DFT results

Compound & Symmetry & Functional & Remark & Result \\
\hline
Zr$_{2}$Ti$_{3}$S$_{2}$ & No. 12 & r2SCAN meta-GGA & - & mean net atomic charge of Zr from Bader analysis 0.90 e; mean net atomic charge of Ti from Bader analysis 0.60 e; mean net atomic charge of S from Bader analysis -1.80 e \\
La$_{4}$GaGe$_{2}$ & No. 122 & r2SCAN meta-GGA & - & maximum ρλ over the transport axes 38.3 ×10⁻¹⁶ Ω m² \\
Ba$_{2}$BiIrO$_{6}$ & No. 225 & r2SCAN meta-GGA & - & mean atomic spin moment of iridium including its induced spin density 1.98 μB \\
RbCoIrCl$_{6}$ & No. 5 & r²SCAN+U+rVV10 & - & shortest Ir–Cl bond length 2.35 angstrom; shortest Co–Cl bond length 2.44 angstrom; shortest Rb–Cl bond length 3.23 angstrom \\
MgZr4Ag & P4/mmm & r2SCAN meta-GGA & - & interband ε$_{2}$ at 3 eV 15; interband ε$_{2}$ at 5 eV 6.1 \\
Sc$_{2}$ZrRh$_{3}$Ge$_{3}$ & No. 38 & r2SCAN meta-GGA & metallic, and in good metals electrons carry most of the heat & Pugh's ratio B/G 2.12; P-wave velocity V$_{P}$ 5.80 km/s; transverse wave speed c$_{T}$ 3.12 km/s; Debye velocity 3.49 km/s; Debye temperature θ$_{D}$ 408 K; κ$_{min}$ 1.0 W/m·K \\
Hf2Pd2AlBi & I-42d & r2SCAN meta-GGA & - & average QTAIM atomic volume of Hf 15.8 Å3; average QTAIM atomic volume of Pd 27.1 Å3; average QTAIM atomic volume of Al 11.6 Å3; average QTAIM atomic volume of Bi 28.1 Å3 \\
Ta$_{2}$WSi$_{6}$ & No. 21 & r2SCAN meta-GGA & - & 5d orbital population per Ta atom (occupied states) 4.5; band center ε_5d − E$_{F}$ of occupied Ta states -3.29 eV; 5d orbital population per W atom (occupied states) 5.4; band center ε_5d − E$_{F}$ of occupied W states -3.41 eV; 3p orbital population per Si atom (occupied states) 2.7; band center ε_3p − E$_{F}$ of occupied Si states -4.94 eV \\